Computed values

Compound, Space group, System, Functional, Remark, Result, lab value
K2Te, Fm-3m, at 1.5 GPa, PBEsol on HSE06 bands+SOC, -, electron mobility at 300 K (mean over directions) 83.36 cm²/(V s), -
AlBNP, R3m, +3% shear strain between [1-100] and [0001], PBEsol on HSE06 bands+SOC, -, electron mobility at 300 K (mean over directions) 551.5 cm²/(V s), -
AlBP2, #160, -1% biaxial strain in the (11-20) plane, PBEsol on HSE06 bands+SOC, doubtful, "electron mobility at 300 K (mean over directions) 590.2 cm²/(V s); electron mobility at 300 K (in the strained plane, on average) 554.9 cm²/(V s); hole mobility at 300 K (mean over directions) 394.9 cm²/(V s); hole mobility at 300 K (in the strained plane, on average) 445.6 cm²/(V s); hole mobility at 300 K (normal to the strained plane) 293.4 cm²/(V s)", -
zinc-blende GaSb, F-43m, at 4 GPa, PBEsol on HSE06 bands+SOC, -, electron mobility at 300 K (mean over directions) 1283 cm²/(V s); hole mobility at 300 K (mean over directions) 1220 cm²/(V s), "GaSb (F-43m) at ambient pressure: hole mobility 0.085 m²/(V s), or 850 cm²/(V s) (300 K, pure); GaSb (cubic, F-43m) at ambient pressure: electron mobility 4000 cm²/(V s) (300 K)"
Al2BInN4, #111, +1% uniaxial strain along [001], PBEsol on HSE06 bands+SOC, -, "electron mobility at 300 K (mean over directions) 797.4 cm²/(V s); electron mobility at 300 K (along the stress) 613.7 cm²/(V s); electron mobility at 300 K (across the stress, on average) 889.2 cm²/(V s); hole mobility at 300 K (mean over directions) 177.2 cm²/(V s); hole mobility at 300 K (along the stress) 321.9 cm²/(V s); hole mobility at 300 K (across the stress, on average) 104.9 cm²/(V s)", -
antifluorite Rb2S, Fm-3m, at 2 GPa, PBEsol on HSE06 bands+SOC, -, electron mobility at 300 K (mean over directions) 63.94 cm²/(V s), -
c-boron arsenide, -, +1.6% uniaxial strain along [001], PBEsol on HSE06 bands+SOC, -, "electron mobility at 300 K (mean over directions) 1619 cm²/(V s); electron mobility at 300 K (along the stress) 2258 cm²/(V s); electron mobility at 300 K (across the stress, on average) 1299 cm²/(V s); hole mobility at 300 K (mean over directions) 4301 cm²/(V s); hole mobility at 300 K (along the stress) 4460 cm²/(V s); hole mobility at 300 K (across the stress, on average) 4222 cm²/(V s)", -
rock-salt strontium selenide, -, -, PBEsol on HSE06 bands+SOC, -, electron mobility at 300 K (mean over directions) 52.81 cm²/(V s), -
zinc silicon nitride, #160, -0.75% biaxial strain in the (0001) plane, PBEsol on HSE06 bands+SOC, -, "electron mobility at 300 K (mean over directions) 735.7 cm²/(V s); electron mobility at 300 K (in the strained plane, on average) 851.6 cm²/(V s); electron mobility at 300 K (normal to the strained plane) 503.9 cm²/(V s); hole mobility at 300 K (mean over directions) 43.89 cm²/(V s); hole mobility at 300 K (in the strained plane, on average) 61.10 cm²/(V s); hole mobility at 300 K (normal to the strained plane) 9.460 cm²/(V s)", -
antifluorite Li2Se, Fm-3m, +1.5% biaxial strain in the (001) plane, PBEsol on HSE06 bands+SOC, -, "electron mobility at 300 K (mean over directions) 113.1 cm²/(V s); electron mobility at 300 K (in the strained plane, on average) 127.5 cm²/(V s); electron mobility at 300 K (normal to the strained plane) 84.39 cm²/(V s)", -
ScAlN2, P-4m2, +2% biaxial strain in the (001) plane, PBEsol on HSE06 bands+SOC, -, "electron mobility at 300 K (mean over directions) 289.9 cm²/(V s); electron mobility at 300 K (in the strained plane, on average) 303.2 cm²/(V s); electron mobility at 300 K (normal to the strained plane) 263.4 cm²/(V s); hole mobility at 300 K (mean over directions) 39.67 cm²/(V s); hole mobility at 300 K (in the strained plane, on average) 23.37 cm²/(V s); hole mobility at 300 K (normal to the strained plane) 72.27 cm²/(V s)", -
BeSeTeZn, #160, +3% uniaxial strain along [0001], PBEsol on HSE06 bands+SOC, -, "electron mobility at 300 K (mean over directions) 795.9 cm²/(V s); electron mobility at 300 K (along the stress) 853.2 cm²/(V s); electron mobility at 300 K (across the stress, on average) 767.2 cm²/(V s); hole mobility at 300 K (mean over directions) 227.1 cm²/(V s); hole mobility at 300 K (along the stress) 77.03 cm²/(V s); hole mobility at 300 K (across the stress, on average) 302.1 cm²/(V s)", -